First-principles data

We ran PBEsol+D3 on rock-salt AgCl (Fm-3m, no. 225) and found that its direction-averaged hole mass mh (harmonic mean) is 0.600 m₀.
We ran DFT (PBE) on a free-standing 2D crystal of PtZrTiS6 (constrained to the HfZrTiS6 lattice) and found that its direction-averaged hole mass mh (harmonic mean) is 0.488 m₀.
We ran SCAN on CrAsO4 (Cmcm) (remark: not the ground state) and found that its direction-averaged hole mass mh (harmonic mean) is 2.166 m₀ and its largest on-site spin moment is 2.827 Bohr magnetons.
We ran DFT (r2SCAN) on Mg2GeO4 (P-3m1, no. 164) and found that its direction-averaged hole mass mh (harmonic mean) is 4.696 m₀.